DFT results

Within BEEF-vdW, an As_Si center (site 2 of 5) in Si₄C [Imm2] (site fraction 1/40) is found to have a density of states within about 0.4 eV of the Fermi level of 0.093 states/eV per atom.

A V_Mo⁰ center (site 2 of 2) in ZnMoO₄ (zinc molybdate) [C2/m] (supercell of 24 atoms) was studied in r2SCAN, where its calculated widest gap near the Fermi level equals 3.043 eV and its calculated gap between filled and empty levels equals 3.043 eV. In the lab, undoped ZnMoO4 (wolframite, P2/c) shows a band gap of 3.22 eV.

Within r2SCAN, the (100) surface of YPt2Si [Pnma] (10.9 Å film) is found to have a work function of 4.82 eV.

Within HSE12s, a (110)-oriented HfZrCoNi surface [Amm2] (t_film = 7.6 Å) is found to have a work function of 3.97 eV.

V₆Au [R-3] was studied in PET-OMAD-S (machine-learned potential), where its lowest optical phonon at the zone centre (negative if imaginary) equals 81.65 cm⁻¹.

A Lu_Sr center in ordered Sr₀.₅Ca₀.₅N₂ [C2] (site fraction 1/4) was studied in r2SCAN-L, where its density of states within about 0.4 eV of the Fermi level equals 0.444 states/eV per atom.

Within PET-MAD-S 1.6 (machine-learned potential), the (110) face of CdPo (cadmium polonide) [F-43m] (t_film = 14.2 Å) is found to have a surface energy of 0.28 J/m².

Within r2SCAN+SOC, Ta2Nb [I4/mmm] is found to have a density of states within about 0.2 eV of the Fermi level of 1.360 states/eV per atom and a mean Fermi velocity of 4.784 10⁵ m/s.

a (001)-oriented LaIrO₄ surface [P2₁/c] (t_film = 11.1 Å) was studied in BEEF-vdW (remark: doubtful: it includes the strain energy of another functional's geometry), where its surface energy equals 0.85 J/m².

Within HSE06+D3, a sheet of HBiSe₂O₆ [Cc] (3-layer stack) is found to have a height between the outermost atoms of 19.74 Å and a mean spacing of the layers of 7.369 Å.

A neutral Si-on-Ni antisite (site 1 of 3) in Ca2Ni4AlSi3 [P-4m2] (30-atom cell) was studied in r2SCAN, where its density of states within about 0.4 eV of the Fermi level equals 0.520 states/eV per atom.

Within LDA, an Y_Cu⁰ center in YCu₄Zn₂ [I4/mmm] (supercell of 28 atoms) is found to have a density of states within about 0.4 eV of the Fermi level of 0.394 states/eV per atom.

Within PBEsol, a Br_Te center in CdZn₂S₂Te [Imm2] (site fraction 1/5) (remark: doubtful: it relaxed to a cell whose proportions differ from the given one's by over 8%) is found to have a substitution energy of -0.03 eV.

ZrCoC [P-62m] was studied in HSE06 (remark: doubtful: it includes the strain energy of another functional's geometry), where its energy of formation equals -0.40 eV per atom.

A Se_Te center in PdTe₂O₅ [C2/c] (site fraction 1/8) was studied in rev-vdW-DF2 (remark: doubtful: it includes the strain energy of another functional's geometry), where its substitution energy equals 0.81 eV.

Nb₄AlC₂As [P-6m2] was studied in HISS, where its density of states within about 0.4 eV of the Fermi level equals 0.292 states/eV per atom.

A (100) film of InP (indium phosphide) (~14 Å thick, outermost P replaced by As) was studied in HSE06, where its calculated band gap equals 1.59 eV.

Within HSE06, Cu₄CoSi₂S₇ [C2] (remark: not the ground state) is found to have a net moment of 0.21 μB per atom.

Within PBEsol, a S_Te center in Cu₂CdGeSe₃Te [Cm] (site fraction 1/4) is found to have a substitution energy of -0.59 eV.

Within DD-RSH-CAM, orthorhombic perovskite magnesium titanate is found to have a calculated band gap of 5.05 eV. Measurements on MgTiO3 (geikielite, R-3) find a band gap of 3.7 eV.

Within r2SCAN, ordered Al₀.₇₅Ga₀.₂₅P₀.₂₅Sb₀.₇₅ [Pm] is found to have a volume of 27.1 Å³ per atom.

Within r2SCAN, a Mn_Mo center in MoNi₂Al [P4/mmm] (site fraction 1/8) is found to have a density of states within about 0.4 eV of the Fermi level of 0.700 states/eV per atom, a spin polarisation near the Fermi level of -4.31 %, a net spin moment of the cell of 3.271 μB and a largest spin moment on one atom of 3.677 μB.

a (110)-oriented V₂CrCo surface [P4/mmm] (t_film = 8.1 Å) was studied in N12, where its net moment equals 0.08 μB per atom.

Within HSE06, a Zr_Hf⁰ center in ordered Hf₀.₂Zr₀.₈C [I4/mmm] (vs. pure elements, 50 atoms/cell) (remark: doubtful: it includes the strain energy of another functional's geometry) is found to have a defect formation energy of 0.10 eV.

A N_O center (site 3 of 4) in SrZrGe₂O₇ [C2] (site fraction 1/21) was studied in PBEsol, where its net spin moment of the cell equals 1 μB and its largest spin moment on one atom equals 0.614 μB.

A Ta_Ti center in Ti₂Rh₅Si [Pbam] (with 25% tantalum) was studied in MS-PBEl, where its density of states within about 0.4 eV of the Fermi level equals 0.329 states/eV per atom.

ordered ZnSi₀.₅Ge₀.₅P₁.₅Sb₀.₅ [P1] was studied in LDA, where its transverse speed of sound in a polycrystal equals 3.305 km/s and its elastic Debye temperature equals 399.0 K.

Within r2SCAN+D4, a V_S⁰ center (site 2 of 2) in ordered In₀.₈₇₅Ga₀.₁₂₅Se₀.₇₅S₀.₂₅ [P3m1] (vs. pure elements, 48 atoms/cell) is found to have a defect formation energy of 2.91 eV.

Within MS0, a Ti_Hf center in HfTaAl₄ [F-43m] (site fraction 1/4) is found to have a density of states within about 0.4 eV of the Fermi level of 0.459 states/eV per atom.

Within HISS, the (11-20) surface of V2CS [R-3m] (4.6 Å film) is found to have a calculated band gap of 0.00 eV.

The (100) surface of Cu2GeSSe2 [Cmc21] (17.3 Å film) was studied in HSE06, where its surface energy equals 0.13 J/m².

Within PBEsol, Ba₂Mg₂Ga [C2/c] is found to have an elastic Debye temperature of 184.7 K.